With DFT (PBEsol), we obtain for Co2Pt2Ni5 intermetallic (#12) a bulk modulus of 241 GPa.
With DFT (PBEsol), we obtain for ordered In0.25Al0.5Ga0.25P0.75As0.25 (#6) a bulk modulus of 77 GPa.
With DFT (PBEsol), we obtain for Pt2Ni3Cu (P4/mmm) a bulk modulus of 230 GPa.
Calculations on ordered MgSe0.75S0.25 (#215) with HSE06 hybrid DFT (remark: doubtful: the differences between the cells may be largely numerical noise or rounding) yield a bulk modulus of 48 GPa.
Calculations on La3YNi4O10 (lanthanum yttrium nickel oxide) (#6) with r2SCAN meta-GGA yield a bulk modulus of 145 GPa.
With DFT (PBEsol), we obtain for La4Zn4AlIn3 (Pm) a bulk modulus of 58 GPa.
With HSE03, we obtain for Zr5Zn (P4/mmm) a bulk modulus of 94 GPa.
Calculations on ZrRu2Ge2 (zirconium ruthenium germanide) (#139) with MACE-MPA-0 (machine-learned potential) yield a bulk modulus of 159 GPa.
Calculations on TiMoCu intermetallic (#129) with DFT (PBEsol) yield a bulk modulus of 188 GPa.
With PET-OMat-S (machine-learned potential), we obtain for MgAg8In2 intermetallic (#12) a bulk modulus of 73 GPa.
Calculations on Fe5Mn2Ni5 intermetallic (#12) with MEAM (force field) yield a bulk modulus of 167 GPa.
With DFT-LDA, we obtain for WSnF5 (tungsten tin fluoride) (#15) a bulk modulus of 48 GPa.
Calculations on CaMgSn2P4O16 (#12) with MACE-MPA-0 (machine-learned potential) yield a bulk modulus of 67 GPa.
Calculations on Ca2PbBr6 (calcium lead bromide) (#12) with rVV10 yield a bulk modulus of 18 GPa.
Calculations on Pb3SSe2 (#15) with DFT (PBEsol) yield a bulk modulus of 55 GPa.
Calculations on Fr2TlRhF6 (francium thallium rhodium fluoride) (#225) with DFT (PBEsol) yield a bulk modulus of 40 GPa.
With HSE12s, we obtain for ScZrCoZn intermetallic (#216) a bulk modulus of 109 GPa.
With SevenNet-0 (machine-learned potential), we obtain for MnFe3PtNi3 intermetallic (#99) a bulk modulus of 164 GPa.
With rVV10, we obtain for ordered Zr0.25Ti0.75Te2 (#166) a bulk modulus of 29 GPa.
Calculations on Cs3Tl2GaO6 (cesium thallium gallium oxide) (#12) with SevenNet-0 (machine-learned potential) yield a bulk modulus of 71 GPa.
Calculations on TaTiSi (tantalum titanium silicide) (#127) with DFT (PBEsol) yield a bulk modulus of 188 GPa.
With PET-OMat-S (machine-learned potential), we obtain for Co2FeGe (cobalt iron germanide) (#221) a bulk modulus of 164 GPa.
Calculations on HfZrPtAu (P4mm) with DFT (PBEsol) yield a bulk modulus of 158 GPa.
With PET-OMat-S (machine-learned potential), we obtain for Sc3Zr intermetallic (#123) a bulk modulus of 57 GPa.